the surface reaction Mo(CO)6* + O* ⟶ Mo(CO)5* + CO2* on the Mo(110) slab was studied in harmonic transition-state theory on rev-vdW-DF2 (remark: this method missed its lab check on barriers; a lower path, on which other bonds change too, may exist), where its base-10 logarithm of the per-site forward rate constant in s⁻¹ at 200 °C and unit coverages equals -4.8, its base-10 logarithm of the per-site forward rate constant in s⁻¹ at 300 °C and unit coverages equals -1.6, its base-10 logarithm of the per-site forward rate constant in s⁻¹ at 400 °C and unit coverages equals 0.7 and its log10 k$_{b}$ (s⁻¹ per site, unit coverages) at 300 °C equals 1.5.
the CCH$_{2}$OH* + O* → CCHOH* + OH* step on the (0001) surface of Ru was studied in harmonic transition-state theory on rev-vdW-DF2 (remark: this method missed its lab check on barriers), where its base-10 logarithm of the per-site forward rate constant in s⁻¹ at 200 °C and unit coverages equals 0.2, its base-10 logarithm of the per-site forward rate constant in s⁻¹ at 300 °C and unit coverages equals 2.5, its base-10 logarithm of the per-site forward rate constant in s⁻¹ at 400 °C and unit coverages equals 4.1 and its log10 k$_{b}$ (s⁻¹ per site, unit coverages) at 300 °C equals 4.1.
Within harmonic transition-state theory on rev-vdW-DF2, the reaction Rh(chd)* → Rh* + chd* on Rh(111) (chd: 1,3-cyclohexadiene) (remark: this method missed its lab check on barriers; DFT didn't follow the whole path) is found to have a log10 of the forward rate constant in s⁻¹ at 200 °C of 5.6, a log10 of the forward rate constant in s⁻¹ at 300 °C of 6.8, a log10 of the forward rate constant in s⁻¹ at 400 °C of 7.6 and a log10 k$_{b}$ (s⁻¹ per site, unit coverages) at 300 °C of 8.6.